the gas-phase dissociative electron attachment e⁻ + ClO3F → ClO2F + O⁻ by r2SCAN-D4//ωB97X-D3(BJ) (remark: not checked against measurements) → 0 K thermochemical threshold energy 0.84 eV
zinc-blende Si0.5Ge0.5, Ge_i center, ordered alloy, charge state +2 by r2SCAN meta-GGA (remark: such values missed their lab check; one k-point can split like atoms by about 0.3 eV) → initial-state Ge 2p BE shift vs. pristine bulk (one atom, 0.0 Å from defect center) 1.50 eV, initial-state EB(defective) − EB(pristine) for Ge 2p, averaged over 6 atoms 2.9 Å from the defect center 0.85 eV
Rh_i in a-SiN:H ([H] = 20 at.%), charge state +1, averaged over cells by r2SCAN meta-GGA (remark: the glass is a bond-switching model) → Bader charge of rhodium (Rh) at the beginning of the diffusion hop -0.21 e, net magnetic moment (spin) before the hop 0 μ_B, nearest-neighbor distance of Rh in the initial state of migration 1.55 angstrom, elastic strain energy of the glass network at the start of migration 3.98 eV
amorphous Si3N4 with F and NH surface densities of 4.3 and 4.3 nm⁻², respectively, etch step (*N)SiF3 + H2O(g) → *NH + SiF3(OH)(g) (H2O breaking the last Si-N back bond; once the site has reacted with 2 HF), Si site with initial Si-F bond lengths of 1.57, 1.57 and 1.58 Å and Si-N of 1.68 Å, cleavage of the 1.68 Å bond, 1.16 nm² surface cell by HSE06-D3(BJ)//r2SCAN+rVV10 (remark: one patch of a glass that a learned potential made; one site of one small amorphous model; the reference surface relaxed to a lower form; the surface is metastable, as it has a lower form) → calculated gap between the highest occupied and lowest unoccupied levels of the thin slab before reaction, including surface states 5.09 eV, highest occupied level of the slab relative to the vacuum level before reaction -7.08 eV, lowest unoccupied level of the slab relative to the vacuum level before reaction -1.99 eV
amorphous InGaZnO_x (In/Ga/Zn molar ratio 2/3/1), Ga atom (with a share of the trapped electrons; neighbours O at 1.90, 1.93 and 1.98 Å; nearest metal Ga at 2.40 Å; 2.52 Å from the defect) at interstitial H (charge -1; as a hydroxyl; nearest metals Zn at 2.5 Å, Ga at 2.5 Å, Ga at 2.6 Å, Ga at 2.8 Å and Ga at 3.2 Å) by r2SCAN ΔSCF (remark: not checked against measurements; a learned potential made the glass; metals trap two of the electrons, and in HSE06 such forms are almost never as stable as charge +1; without the cell's charged background, about 0.2 eV higher per unit of positive charge) → Ga 2p XPS binding energy shift vs. the mean over Ga atoms in the defect-free film -0.29 eV
zinc-blende gallium arsenide (F-43m), B_As center, charge -2, atom: As with 4 Ga at 2.45 to 2.53 Å, 3.9 Å from the defect by PBEsol ΔSCF on r2SCAN geometries (remark: such values missed their lab check; one k-point can split like atoms by about 0.3 eV) → EB(As 3d) − EB(As 3d, perfect crystal) -0.53 eV
wurtzite AlN with Si replacing Al at the 180° domain wall on (11-20), armchair inversion domain boundary, supercell charge +1, wall cross-section 107 Å² per defect, wall advancing without bending by LDA on r2SCAN+rVV10 geometries (remark: not checked against measurements) → clean-wall barrier for an equal wall area 1.946 eV
B-Ta2O5 (C2/c), Gd on Ta's site by r2SCAN meta-GGA → shortest Gd–O separation, defect charge 0 2.11 angstrom, Gd displacement from the ideal lattice site, charge state 0 0.39 angstrom, shortest Gd–O separation, defect charge -1 2.14 angstrom, Gd displacement from the ideal lattice site, charge state -1 0.16 angstrom, shortest Gd–O separation, defect charge -2 2.12 angstrom, Gd displacement from the ideal lattice site, charge state -2 0.13 angstrom
gaseous Rh(MeCp)⁻, anion of: (methylcyclopentadienyl)rhodium by ωB97M-V//ωB97X-D3(BJ) → 2S+1 (ground state) 4
clean (110) surface of tungsten, Cl atom (bonded to Mo, and to W of the surface; one of 2 alike) of intact adsorbed MoCl5, θ = 0.88 nm⁻² by RPBE ΔSCF on r2SCAN+rVV10 geometries (remark: its lab check passed, but had no case like this; may be in another magnetic state; at best metastable, as a reacted form is lower) → Cl 2p3/2 core-level binding energy relative to EF (calibrated against one experimental peak) 198.70 eV
amorphous Ga2O3, O atom (bonded to 3 Ga; 2.60 Å from the defect) at an O vacancy holding two H (charge 0; as two H on metals; the missing O was bonded to 3 Ga; nearest metals Ga at 1.8 Å, Ga at 1.8 Å, Ga at 2.5 Å, Ga at 3.1 Å and Ga at 3.5 Å) by HSE06 on r2SCAN geometries (remark: such values missed their lab check; a learned potential made the glass) → C_Q(¹⁷O) 6.60 MHz
rutile tin dioxide (P42/mnm), O_i center, q = +1, C1 with pseudo-C2 symmetry by PBEsol at r2SCAN's lattice → d(O–O) at the defect 1.348 angstrom
a-InGaZnO4 at a low density of 5.53 g/cm³, O atom (neighbours In at 2.07 Å (which has 6 O), In at 2.10 Å (5 O), In at 2.12 Å (5 O); 2.43 Å from the defect) at an O vacancy (charge +2; the missing O was bonded to 2 In, 1 Ga and 1 Zn; nearest metals Zn at 2.2 Å, In at 2.5 Å, In at 2.6 Å, Ga at 3.0 Å and Ga at 3.3 Å) by r2SCAN ΔSCF (remark: not checked against measurements; a learned potential made the glass; includes a lasting rearrangement of the glass; without the cell's charged background, about 0.2 eV higher per unit of positive charge) → O 1s XPS binding energy shift vs. the mean over O atoms in the defect-free film -0.92 eV
bare RuAl(110), Si atom (bonded to N and 3 C; one of 2 alike) of intact adsorbed SiMe3(NHSiMe3), coverage 1.00 per nm² by PBEsol ΔSCF on r2SCAN+rVV10 geometries (remark: its lab check passed, but had no case like this; at best metastable, as a reacted form is lower; the hole is probably overscreened in this small cell) → Si 2p3/2 core-level binding energy relative to EF (calibrated against one experimental peak) 100.67 eV
gas-phase dissociative ionization e⁻ + Me2S2 → CH3SS⁺ + CH3 + 2 e⁻, parent molecule: dimethyl disulfide by B2GP-PLYP-D3(BJ)//ωB97X-D3(BJ) (remark: not checked against measurements) → 0 K thermochemical threshold energy 11.00 eV
reaction Si2Cl6* → 2 SiCl3* on Si-terminated C49-TiSi2(021) (axes a < c < b) by optB88-vdW//rev-vdW-DF2 (remark: the same calculation in rev-vdW-DF2 missed its lab check; only an estimate, as no saddle converged; further bonds break past the saddle) → energy barrier for the surface reaction from the adsorbed initial state 0.82 eV, apparent activation energy relative to the gas-phase reactant 0.18 eV